{"formula": "α-cristobalite SiO2(101) surface with 4.9 single silanol groups per nm²", "case": "N atom (in C8H22HfN3; bonded to 2 H and Hf; accepting an H bond from O) of the adsorbed product of the step O-Hf(NEt2)3* + NH3 → O-Hf(NH2)(NEt2)2* + HNEt2 (earlier: Hf(NEt2)4 binds at O-H and loses NEt2 as HNEt2), coverage = 0.61/nm2", "xc": "r²SCAN on r²SCAN+rVV10 geometries", "remark": "the product may have lower forms", "Bader charge of N (ground state) [e]": -1.41, "Bader charge of N (with the core hole, counting its charge) [e]": -1.27, "adsorbate's gain of Bader electrons with the core hole (which overstates the charge transfer)": 0.15}
{"formula": "β-Si3N4(0001) with 6.0 NH2 and 6.0 NH per nm²", "case": "surface N atom (bonded to H and Si, and to Si of the adsorbate; donating an H bond to N; level with the adsorbate-free surface's top heavy atom) beside the adsorbed product of the step N-H* + SiH2(NHtBu)2 → N-SiH2(NHtBu)* + tBuNH2, coverage 0.67 per nm²", "xc": "r²SCAN on r²SCAN+rVV10 geometries", "remark": "the product may have lower forms", "Bader charge of N (ground state) [e]": -2.03, "Bader charge of N (with the core hole, counting its charge) [e]": -1.60}